First-principles data

formula	symmetry	case	theory	remark	change in relaxed work of separation per Ti atom (bulk-to-surface segregation energy, negative if embrittling) [eV]	relative change in relaxed W_sep vs. the pure crystal [%]	relaxed work of separation W_sep (both surfaces combined) [J/m^2]
molybdenum silicide MoSi₂	I4/mmm	decohesion at a (001) layer of titanium atoms substituting for molybdenum, C11b structure, 2.44 Ti per nm² or 1 per 4 primitive cells of the plane, charge-neutral cell, cleaved between atomic planes 1.33 Å apart, Si-terminated on both sides	PBEsol on rescaled r2SCAN geometries	not checked against measurements	-0.76	-5.7	4.97